Simulation summary

According to r2SCAN meta-GGA, Sr2Cu2CdO2S2 in I4/mmm has an average electron effective mass of 0.22 mₑ. At the DFT (PBEsol) level, MgZn3Se2STe in Pm shows an average electron effective mass of 0.14 mₑ.